First-principles data

Mg4TiN4 (P-1), interstitial N
functional: r2SCAN with HSE06 band edges
PL band maximum ħω_max for radiative capture of a CBM electron in charge state +1: 0.76 eV